Zr2ZnAs (space group P21/m), (100) surface by PET-MAD => E_ads(CO, molecular) (MLIP energies and geometries) -2.27 eV
Ni3Pt2(0 1 -1) (space group #2) by PET-MAD => E_ads(CO, molecular) (MLIP energies and geometries) -2.40 eV